First-principles data

When P on N's site in NaLiB2N2H10 [P-1] (site 2i at 0.11 0.76 0.14, in equilibrium with the phases into which the crystal would decompose) is calculated with r2SCAN with HSE06 band edges, the formation energy in the 0 charge state with the Fermi level at the valence band maximum is 0.48 eV.